Computed values

r2SCAN gives Cd3Al5 (space group P2/m) a lattice constant a of 4.862 Å, a lattice constant b of 2.996 Å, a lattice constant c of 10.37 Å, a density of 5.203 g/cm³, a mean distance to the nearest neighbour of 2.847 Å and a β of the conventional cell of 93.88 °.
r2SCAN gives NiAs-type CrTe (space group P63/mmc) (+1% uniaxial strain parallel to [11-20]) a lattice constant a of 4.120 Å, a lattice constant c of 6.426 Å, a density of 6.266 g/cm³, a mean distance to the nearest neighbour of 2.865 Å, a shortest distance from Te to its first shell of neighbours of 2.865 Å and a longest distance from Te to its first shell of neighbours of 2.885 Å. Experimentally, unstrained CrTe (P63/mmc) has a = 3.981 Å.
PBE predicts that MnGeN2 (space group P3m1) (+2% equibiaxial strain in (0001)) (remark: not the ground state) has a lattice constant a of 3.105 Å, a lattice constant c of 5.595 Å, a density of 5.532 g/cm³, a mean distance to the nearest neighbour of 1.924 Å, a shortest distance from N to its first shell of neighbours of 1.896 Å and a longest distance from N to its first shell of neighbours of 2.148 Å. Measurements on unstrained MnGeN2 (MgGeN2 type, orthorhombic, Pna21) find a density of 5.388 g/cm³ (calculated from unit cell).
PBEsol predicts that InGa2Sb2As (space group P3m1) has a lattice constant a of 4.316 Å, a lattice constant c of 10.63 Å, a density of 5.543 g/cm³, a mean distance to the nearest neighbour of 2.618 Å, a shortest distance from In to its first shell of neighbours of 2.629 Å and a longest distance from In to its first shell of neighbours of 2.741 Å.
PBE predicts that ScIn2GaO6 (space group R3) has a lattice constant a of 5.394 Å, a lattice constant c of 14.44 Å, a density of 6.029 g/cm³ and a mean distance to the nearest neighbour of 2.054 Å.
PBE+D3(BJ) predicts that InGaSeTe (space group P-3m1) (+1% equibiaxial strain in (0001)) has a lattice constant a of 4.085 Å, a lattice constant c of 16.58 Å, a density of 5.419 g/cm³, a mean distance to the nearest neighbour of 2.647 Å, a shortest distance from In to its first shell of neighbours of 2.625 Å and a longest distance from In to its first shell of neighbours of 2.810 Å.
r2SCAN predicts that ordered Cd0.5Zn0.5O (space group Cm) (space group Cm (form 1) before optimization) has a lattice constant a of 11.00 Å, a lattice constant b of 6.835 Å, a lattice constant c of 8.101 Å, a density of 6.215 g/cm³, a mean distance to the nearest neighbour of 2.038 Å and a β of the conventional cell of 132.6 °.
rev-vdW-DF2 predicts that PtPdSe4 (space group P21/c) (+2% uniaxial strain parallel to [010]) has a lattice constant a of 5.913 Å, a lattice constant b of 7.947 Å, a lattice constant c of 5.766 Å, a density of 7.567 g/cm³, a mean distance to the nearest neighbour of 2.447 Å and a shortest distance from Se to its first shell of neighbours of 2.439 Å.